the reaction HCOOH* → HCOO* + H* on Rh(211) precovered with 1.7 acac per nm², 1.78 nm² cell, acac: acetylacetonate; rev-vdW-DF2; length of the breaking O-H bond in the transition state: 1.53 angstrom; transition-state imaginary-mode wavenumber with immobile slab atoms, sign dropped: 241 cm⁻¹; net Bader charge of the adsorbate at the transition state: -0.37 e; zero-point vibrational energy correction to the forward reaction barrier: -0.19 eV